Calculated properties

1. bromine loss from adsorbed CH3Br (CH3Br* → CH3* + Br*) on the Si/Ti-terminated C54-TiSi2(131) slab with bulk axes a < b < c: optB88-vdW//rev-vdW-DF2 (remark: not checked against measurements) ΔEr (each adsorbed species calculated separately) -1.77 eV
2. pseudomorphic Al0.25Ga0.75N on GaN(0001), Ga atom (bonded to 3 N at 1.93 to 1.94 Å; 2.0 Å from the defect's centre; 4.2 Å into the GaN from the interface at the N face (000-1) of GaN) at an N vacancy (charge +1; 3.6 Å into the GaN from the interface at the N face (000-1) of GaN) in a stack: PBEsol ΔSCF on HSE06 geometries (remark: atoms' shifts narrowly missed their lab check; one small model of the interface; the alloy is an ordered stand-in) Ga 2p core-level shift relative to the mean binding energy inside defect-free GaN 0.49 eV, Ga 2p ΔBE (initial-state part, ref. mean BE inside GaN without the defect) 0.88 eV, final-state contribution to the Ga 2p binding-energy shift relative to the mean line inside defect-free GaN -0.39 eV
3. amorphous In-Zn oxide (In:Zn = 1:2), In atom (bonded to 5 O; 3.57 Å from the defect) at an O vacancy holding one H (charge +1; as H on metal; the missing O was bonded to 2 In and 2 Zn; nearest metals Zn at 2.0 Å, In at 2.1 Å, Zn at 2.1 Å, In at 2.5 Å and Zn at 2.9 Å): LAK on r²SCAN geometries (remark: such values missed their lab check, which had only other elements; a learned potential made the glass) ¹¹⁵In nuclear quadrupole coupling constant (C_Q) -185 MHz
4. Co substituting for Ru at the Σ5 (210)[001] symmetric tilt grain boundary in CsCl-type RuAl, 2.51 solute atoms per nm²: LDA + Landauer transport (remark: the same calculation in r2SCAN missed its lab check on pure metals' clean boundaries; the functionals differ widely on the added resistance; what a magnetic solute adds depends strongly on the functional; may not be converged; its magnetic state is unsure) ΔγGB (specific resistance change from the clean GB) 0.15 fΩ m², RA 1.83 fΩ m², average probability of electron reflection 71.1 %, G/A (Landauer) 0.3882 ×10¹⁵ S/m²
5. NH2/NH-terminated β-Si3N4(10-10) (4.5 NH2/nm², 4.5 NH/nm²), etch step (*N)SiF3 + HF(g) → *NH + SiF4(g) (HF breaking the last Si-N back bond; once the site has reacted with 2 HF; the site also has a dative bond to *NH2), 1.32 nm² cell: transition-state theory on HSE06-D3(BJ)//r²SCAN+rVV10 with a ωB97M-V cluster correction (remark: r2SCAN+rVV10 missed its lab check on barriers) log10 of the forward rate per vacant site (s⁻¹) from the gas at a reactant partial pressure of 1 Torr and 250 °C -2.0, log10 of the forward rate per vacant site (s⁻¹) from the gas at a reactant partial pressure of 1 Torr and 600 °C -0.3, log₁₀ of the surface reaction rate constant k (s⁻¹) from the adsorbed state at 25 °C -7.2, log₁₀ of the surface reaction rate constant k (s⁻¹) from the adsorbed state at 250 °C 1.2, log₁₀ of the surface reaction rate constant k (s⁻¹) from the adsorbed state at 600 °C 5.7
6. initially bare rutile GeO2(110), after adsorbing 5.6 HCl per nm², 1.07 nm² cell: r²SCAN+rVV10 (remark: from a provisional projection; sensitive to the slab's thickness) avg. ICOHP (O–Ge back bonds, intact), before modification, surface O binding 1 added H -7.64 eV, mean ICOHP of the intact O–Ge back bonds after modification, for surface O bonded to 1 added H -5.30 eV
7. 4H-SiC (P63mc), F on C's site next to Si on C's site, 4H polytype, charge 0, C1 symmetry: RPBE at r²SCAN's lattice F-Si bond distance at the defect site 1.700 Å
8. amorphous SiO2 with 4.1 OH/nm², band of the bend of CH bonded to two C and Hf (the 5th highest in wavenumber of 6 such; 2 modes per cell) at the reacting site before the step O-H* + (O)2Hf(C5H5)(NMe2)* → (O)3Hf(C5H5)* + HNMe2 (earlier: HfCp(NMe2)3 binds at O-H and loses NMe2 as HNMe2, then the grafted group loses NMe2 as HNMe2 to another O-H), 1.5 nm² cell: rev-vdW-DF2 (remark: not checked against measurements; one small patch, and a learned potential made the glass) integrated IR absorption intensity per cell, polarised along the surface normal 0.7 km/mol
9. the gas-phase dissociative ionization e⁻ + MoCl4Br → MoCl4 + Br⁺ + 2 e⁻: CCSD(T)//ωB97X-D3(BJ) (remark: not checked against measurements; some of this molecule's thresholds have a large triples correction) 0 K thermochemical threshold energy 12.94 eV
10. In-Ga-O in the amorphous phase (In:Ga at. ratio 1:2), O atom (neighbours Ga at 1.82 Å (which has 4 O), Ga at 1.87 Å (4 O), In at 2.15 Å (5 O); 2.58 Å from the defect) at an O vacancy holding one H (charge +1; as H on metal; the missing O was bonded to 2 In and 2 Ga; nearest metals Ga at 1.9 Å, In at 2.1 Å, In at 2.3 Å, Ga at 2.5 Å and Ga at 3.7 Å): r2SCAN (remark: not checked against measurements; a learned potential made the glass; the structure isn't a minimum in HSE06; without the cell's charged background, about 0.2 eV higher per unit of positive charge; with the core hole its sign may differ) initial-state contribution to the O 1s binding energy shift from the average over O atoms in the defect-free film 0.80 eV, initial-state chemical shift of the O 1s XPS binding energy from the same atom's defect-free value 0.62 eV
11. cleavage of the Ta–O bond by aqueous HF2⁻ in the TaO(OH)2-OTaO(OH)2 cluster model of Ta2O5, 3 further explicit waters, etchant at 1 mol/L, a path on which the metal first binds the new group: LC-ωPBE-D3(BJ)/SMD//B3LYP-D4 (remark: this method missed its lab check; includes the metal's uptake of water; the metal may hold too few waters; forms with a further bridge, which can be much lower, were left out) Gibbs free energy at 25 °C of the 3rd intermediate (bond uncleaved, newly coordinated non-aqua ligand on the metal) minus that of the isolated reactants -156.8 kJ mol⁻¹, Gibbs free energy of the fourth transition state (2 H transfers) relative to the separated reactants at 25 °C -103.4 kJ mol⁻¹, G(INT4) − G(separated reactants), bond intact, new non-aqua group on the metal, 25 °C -130.3 kJ mol⁻¹, free energy of TS5 (Ta-O bond breaking) at 25 °C with respect to the separated reactants -89.3 kJ mol⁻¹, product-complex free energy at 25 °C, referenced to the free reactants -129.4 kJ mol⁻¹
12. As_2O≡Ga• centre near the interface of Al2O3 on cation-terminated In0.5Ga0.5As(001), 0.5 Å into the In0.5Ga0.5As from interface 2, the lower cation-terminated (001) face of In0.5Ga0.5As against Al2O3, total charge 0, reaction: Ga-F + H2O → Ga-OH + HF: HISS (remark: one path at one site in one model; an end point may not be fully relaxed; the path dips below its start; the path dips below its end; not checked against measurements) ΔE_rxn -0.18 eV
13. a Ga vacancy with added H near the interface of amorphous SiO2 on β-Ga2O3(-201), 2.5 Å into the β-Ga2O3 from interface 1: HSE06 (remark: one site in one model; includes a wider rearrangement of the stack; not checked against measurements) passivation reaction energy (negative if exothermic) exchanging atoms with H2 molecules (Fermi level at mid-gap of β-Ga2O3) -1.39 eV
14. transition state 2 of the aqueous SiF3-N(SiH3)2 + H3PO4 reaction (Si-N cleavage, silicon nitride cluster model), no further explicit waters, etchant at 1 mol/L, associative path; at this point: H transfer: B3LYP-D4/C-PCM r(Si–N_leaving) 1.794 Å, imaginary-mode frequency νi (magnitude) 892 cm^-1
15. amorphous mixed oxide of indium, gallium and zinc in the atomic proportions 1:4:1, Ga atom (bonded to 4 O at 1.84 to 1.85 Å), defect-free, quenched sample 4: LAK on r²SCAN geometries (remark: such values missed their lab check; a learned potential made the glass) ⁷¹Ga QCC (C_Q) 11.1 MHz
16. Pt diffusion along the (10-12)[1-210] symmetric tilt grain boundary in hcp Ru: r2SCAN (remark: this method missed its lab check) energy difference between substitutional Pt and the most stable state of Pt there 0.00 eV, energy difference between the substitutional Pt–vacancy pair on Ru sites and the most stable state of Pt there 1.23 eV